DFT results

With DFT (PBEsol), we obtain for the band of the antisymmetric Si-Cl stretch of Cl bonded to Si (2 modes per cell) at the reacting site after the step SiCl2(g) + Cl* → SiCl3* (at a surface Ge atom next to Si) on Si(001)-(2×1):Cl surface (supercell cross-section 2.4 nm²) (remark: the product may have lower forms) an average bond length for the stretching mode of 2.039 Å. Calculations on the reaction of [Ni(H2O)6]²⁺ with C4H4O5²⁻ in water to give [Ni(C4H4O5)(H2O)5] and H2O (ligand, in any protonation state: L-malate) with ωB97M-V/C-PCM//B3LYP-D4 with no outer waters (remark: the same calculation in ωB97M-V/SMD missed its lab check) yield a binding constant expressed as log10 K at 25 °C of 19.6. Calculations on Cu/Cu(100), single adatom at a close-packed step with alternating Cu and Ni edge atoms with RPBE (remark: the same calculation in r2SCAN+rVV10 missed its lab check on barriers; the added element's arrangement is assumed) yield a hopping activation energy on the upper side of the step, on the terrace of 0.511 eV, a migration barrier along the step bottom, by hopping of 0.326 eV, a step-down diffusion barrier via the hopping mechanism, relative to the upper-edge site of 0.615 eV, a saddle-point energy for hopping down the step relative to the terrace-diffusion saddle point of 0.007 eV, a step-edge exchange barrier for downward transport, referenced to the adatom at the upper edge of 0.601 eV and an ESB for descent by exchange (descent transition state relative to terrace transition state) of -0.008 eV. Calculations on interstitial K in HfO2 (space group #29) (in the most stable geometry along its diffusion pathway) with r2SCAN meta-GGA (remark: a rival form or path lies close; not checked against measurements) yield a lowest principal value of the elastic dipole tensor for q = +1, EF = E_VBM (positive = expansive) of 16.1 eV, a second-largest principal value of the elastic dipole tensor Pij at q = +1 with the Fermi level at the valence band edge (positive sign for expansion) of 26.3 eV and a maximum eigenvalue of the elastic dipole tensor Pij for q = +1 and EF = E_VBM (positive = expansive) of 34.5 eV.